Simulation summary

Task: estimate the r2SCAN+U and HSE06 result for monoclinic NiSn(PO4)2 (space group #11).
Answer: high-frequency dielectric constant ε_∞ 2.99, ε_ionic 3.81, index of refraction (n) 1.73, refractive index anisotropy (Δn) 0.033, sub-bandgap reflectance 0.071 and electronic part of the polarisability (α_el) 13.2 Å³ per formula unit

Q: What does r2SCAN and HSE06 give for monazite-type PuPO4?
A: The high-frequency dielectric constant ε_∞ is 3.48, the ε_ionic is 8.74, the index of refraction (n) is 1.86, the refractive index anisotropy (Δn) is 0.053, the sub-bandgap reflectance is 0.091 and the electronic part of the polarisability (α_el) is 7.98 Å³ per formula unit.

Q: What does DFT-HSE06 give for rhombohedral La2O3 (space group #167)?
A: The high-frequency dielectric constant ε_∞ is 3.92, the index of refraction (n) is 1.98, the refractive index anisotropy (Δn) is 0.045, the sub-bandgap reflectance is 0.108 and the electronic part of the polarisability (α_el) is 10.4 Å³ per formula unit.
Experiment gives La2O3 (P-3m1) an electronic permittivity of 4 (from refractive index squared) and a refractive index of 1.89 (at 2000 nm).

Q: What does DFT-r2SCAN give for Cu2ZrSn2S5 (space group C2/m) (remark: has imaginary modes)?
A: The high-frequency dielectric constant ε_∞ is 13.1, the index of refraction (n) is 3.62, the refractive index anisotropy (Δn) is 0.631, the sub-bandgap reflectance is 0.321, the electronic part of the polarisability (α_el) is 39.4 Å³ per formula unit and the maximum polar LO phonon wavenumber is 321 1/cm.

Task: estimate the DFT-r2SCAN result for Cu3VTe2Se2 (space group Cmm2).
Answer: high-frequency dielectric constant ε_∞ 9.00, ε_ionic 0.56, index of refraction (n) 3.00, refractive index anisotropy (Δn) 0.142, sub-bandgap reflectance 0.250 and electronic part of the polarisability (α_el) 33.0 Å³ per formula unit

Q: What does DFT-HSE06 give for tetragonal Mg4MnTe4Se (space group #82)?
A: The high-frequency dielectric constant ε_∞ is 5.05, the index of refraction (n) is 2.25, the refractive index anisotropy (Δn) is 0.001, the sub-bandgap reflectance is 0.148 and the electronic part of the polarisability (α_el) is 43.0 Å³ per formula unit.

Q: What does DFT-HSE06 give for monoclinic C2H10F10N2Np2 (space group #15)?
A: The high-frequency dielectric constant ε_∞ is 2.56, the index of refraction (n) is 1.60, the refractive index anisotropy (Δn) is 0.039, the sub-bandgap reflectance is 0.053 and the electronic part of the polarisability (α_el) is 19.7 Å³ per formula unit.

Task: estimate the DFT-r2SCAN result for Ba4CaF10 (space group I4/m).
Answer: high-frequency dielectric constant ε_∞ 2.27, ε_ionic 5.88, index of refraction (n) 1.51, refractive index anisotropy (Δn) 0.001, sub-bandgap reflectance 0.041 and electronic part of the polarisability (α_el) 19.6 Å³ per formula unit

Task: estimate the DFT-r2SCAN result for cubic TaMnIrAl (space group #216).
Answer: high-frequency dielectric constant ε_∞ 24.0, ε_ionic 22.7, index of refraction (n) 4.90, refractive index anisotropy (Δn) 0.000, sub-bandgap reflectance 0.437 and electronic part of the polarisability (α_el) 11.9 Å³ per formula unit

Q: What does DFT-HSE06 give for monoclinic Cs2KRh(CN)6 (space group #14)?
A: The high-frequency dielectric constant ε_∞ is 2.31, the index of refraction (n) is 1.52, the refractive index anisotropy (Δn) is 0.013, the sub-bandgap reflectance is 0.043 and the electronic part of the polarisability (α_el) is 26.0 Å³ per formula unit.

Q: What does r2SCAN and r2SCAN+rVV10 give for rhombohedral K3SbSe4 (space group #161)?
A: The high-frequency dielectric constant ε_∞ is 4.41, the ε_ionic is 2.96, the index of refraction (n) is 2.10, the refractive index anisotropy (Δn) is 0.020, the sub-bandgap reflectance is 0.126 and the electronic part of the polarisability (α_el) is 31.9 Å³ per formula unit.

Task: estimate the DFT-HSE06 result for BiAuO2 (space group P21/m).
Answer: high-frequency dielectric constant ε_∞ 6.10, index of refraction (n) 2.47, refractive index anisotropy (Δn) 0.180, sub-bandgap reflectance 0.180 and electronic part of the polarisability (α_el) 10.5 Å³ per formula unit

Q: What does DFT-r2SCAN give for cubic Ba2PdHfO6 (space group #225)?
A: The high-frequency dielectric constant ε_∞ is 6.43, the ε_ionic is 16.7, the index of refraction (n) is 2.53, the refractive index anisotropy (Δn) is 0.000, the sub-bandgap reflectance is 0.189 and the electronic part of the polarisability (α_el) is 20.9 Å³ per formula unit.

Task: estimate the DFT-r2SCAN result for orthorhombic Pb2ZrF8 (space group #62) (remark: has imaginary modes).
Answer: high-frequency dielectric constant ε_∞ 3.10, index of refraction (n) 1.76, refractive index anisotropy (Δn) 0.032, sub-bandgap reflectance 0.076, electronic part of the polarisability (α_el) 15.0 Å³ per formula unit and maximum polar LO phonon wavenumber 553 1/cm

Task: estimate the DFT-HSE06 result for orthorhombic SrAu2SnS4 (space group #23).
Answer: high-frequency dielectric constant ε_∞ 5.94, index of refraction (n) 2.44, refractive index anisotropy (Δn) 0.326, sub-bandgap reflectance 0.175 and electronic part of the polarisability (α_el) 29.6 Å³ per formula unit

Q: What does DFT-r2SCAN give for Rb3AuSn4 (space group Pmmn)?
A: The high-frequency dielectric constant ε_∞ is 9.79, the ε_ionic is 3.56, the index of refraction (n) is 3.13, the refractive index anisotropy (Δn) is 1.494, the sub-bandgap reflectance is 0.266 and the electronic part of the polarisability (α_el) is 56.6 Å³ per formula unit.

Q: What does DFT-r2SCAN give for monoclinic BaBiBS4 (space group #12) (remark: has imaginary modes)?
A: The high-frequency dielectric constant ε_∞ is 5.82, the index of refraction (n) is 2.41, the refractive index anisotropy (Δn) is 0.602, the sub-bandgap reflectance is 0.171, the electronic part of the polarisability (α_el) is 26.3 Å³ per formula unit and the maximum polar LO phonon wavenumber is 916 1/cm.

Task: estimate the DFT-HSE06 result for monoclinic MnSn2F6 (space group #15).
Answer: high-frequency dielectric constant ε_∞ 2.65, index of refraction (n) 1.63, refractive index anisotropy (Δn) 0.038, sub-bandgap reflectance 0.057 and electronic part of the polarisability (α_el) 13.8 Å³ per formula unit

Q: What does DFT-r2SCAN give for triclinic Y4Al4O11 (space group #1)?
A: The high-frequency dielectric constant ε_∞ is 4.64, the ε_ionic is 14.2, the index of refraction (n) is 2.15, the refractive index anisotropy (Δn) is 0.117, the sub-bandgap reflectance is 0.134 and the electronic part of the polarisability (α_el) is 26.6 Å³ per formula unit.

Q: What does DFT-HSE06 give for monoclinic MgP2O6 (space group #15)?
A: The high-frequency dielectric constant ε_∞ is 2.43, the index of refraction (n) is 1.56, the refractive index anisotropy (Δn) is 0.035, the sub-bandgap reflectance is 0.048 and the electronic part of the polarisability (α_el) is 8.15 Å³ per formula unit.
When MgP2O6 (amorphous) is measured, the refractive index is 1.4974 (at 546.06 nm, melt-quenched glass).

Q: What does DFT-HSE06 give for tetragonal YBiO4 (space group #88)?
A: The high-frequency dielectric constant ε_∞ is 4.87, the index of refraction (n) is 2.21, the refractive index anisotropy (Δn) is 0.072, the sub-bandgap reflectance is 0.142 and the electronic part of the polarisability (α_el) is 10.6 Å³ per formula unit.

Task: estimate the DFT-HSE06 result for orthorhombic GaAsO4 (space group #20).
Answer: high-frequency dielectric constant ε_∞ 2.63, index of refraction (n) 1.62, refractive index anisotropy (Δn) 0.003, sub-bandgap reflectance 0.056 and electronic part of the polarisability (α_el) 7.48 Å³ per formula unit

Task: estimate the PBEsol+U result for monoclinic AgRhF5 (space group #15).
Answer: high-frequency dielectric constant ε_∞ 3.54, ε_ionic 3.26, index of refraction (n) 1.88, refractive index anisotropy (Δn) 0.089, sub-bandgap reflectance 0.094 and electronic part of the polarisability (α_el) 11.3 Å³ per formula unit

Task: estimate the DFT-r2SCAN result for SrAuO2 (space group C2/m).
Answer: high-frequency dielectric constant ε_∞ 5.79, ε_ionic 8.05, index of refraction (n) 2.41, refractive index anisotropy (Δn) 0.484, sub-bandgap reflectance 0.171 and electronic part of the polarisability (α_el) 9.29 Å³ per formula unit

Q: What does DFT-HSE06 give for Ba2LaTaO6 (space group R-3)?
A: The high-frequency dielectric constant ε_∞ is 4.07, the index of refraction (n) is 2.02, the refractive index anisotropy (Δn) is 0.022, the sub-bandgap reflectance is 0.114 and the electronic part of the polarisability (α_el) is 19.6 Å³ per formula unit.

Q: What does DFT-HSE06 give for monoclinic BiGaSnO5 (space group #15)?
A: The high-frequency dielectric constant ε_∞ is 4.50, the index of refraction (n) is 2.12, the refractive index anisotropy (Δn) is 0.120, the sub-bandgap reflectance is 0.129 and the electronic part of the polarisability (α_el) is 13.7 Å³ per formula unit.

Task: estimate the r2SCAN and r2SCAN+rVV10 result for Ba2GaSbO (space group P21/m).
Answer: high-frequency dielectric constant ε_∞ 9.80, ε_ionic 8.38, index of refraction (n) 3.13, refractive index anisotropy (Δn) 0.690, sub-bandgap reflectance 0.266 and electronic part of the polarisability (α_el) 26.6 Å³ per formula unit

Q: What does DFT-r2SCAN give for Pb3Ga3SbSi2O14 (space group P321) (remark: has imaginary modes)?
A: The high-frequency dielectric constant ε_∞ is 3.93, the index of refraction (n) is 1.98, the refractive index anisotropy (Δn) is 0.016, the sub-bandgap reflectance is 0.109, the electronic part of the polarisability (α_el) is 36.4 Å³ per formula unit and the maximum polar LO phonon wavenumber is 1006 1/cm.

Q: What does DFT-HSE06 give for monoclinic GdBiO3 (space group #8)?
A: The high-frequency dielectric constant ε_∞ is 4.12, the index of refraction (n) is 2.03, the refractive index anisotropy (Δn) is 0.057, the sub-bandgap reflectance is 0.115 and the electronic part of the polarisability (α_el) is 10.5 Å³ per formula unit.

Task: estimate the r2SCAN and r2SCAN+rVV10 result for rhombohedral SiP2S6 (space group #146).
Answer: high-frequency dielectric constant ε_∞ 6.49, ε_ionic 3.63, index of refraction (n) 2.55, refractive index anisotropy (Δn) 0.635, sub-bandgap reflectance 0.190 and electronic part of the polarisability (α_el) 28.5 Å³ per formula unit

Q: What does DFT-HSE06 give for monoclinic RbBS3 (space group #14)?
A: The high-frequency dielectric constant ε_∞ is 3.60, the index of refraction (n) is 1.90, the refractive index anisotropy (Δn) is 0.302, the sub-bandgap reflectance is 0.096 and the electronic part of the polarisability (α_el) is 13.3 Å³ per formula unit.

Q: What does DFT-r2SCAN give for tetragonal CsK2PdF5 (space group #127)?
A: The high-frequency dielectric constant ε_∞ is 2.37, the ε_ionic is 4.08, the index of refraction (n) is 1.54, the refractive index anisotropy (Δn) is 0.012, the sub-bandgap reflectance is 0.045 and the electronic part of the polarisability (α_el) is 12.4 Å³ per formula unit.